Calculated properties

Compound  Space group  Method  Electron effective mass [mₑ]
RbSrTmBr6  P-31c  r²SCAN+rVV10  4.30
C<sub>16</sub>H<sub>15</sub>Cl<sub>2</sub>NO<sub>2</sub>S  P-1  r²SCAN+rVV10  4.10
AgGaSnS<sub>4</sub>  I-4  r²SCAN+rVV10  0.27
Ir(SH)S  P2<sub>1</sub>/m  r²SCAN+rVV10  0.53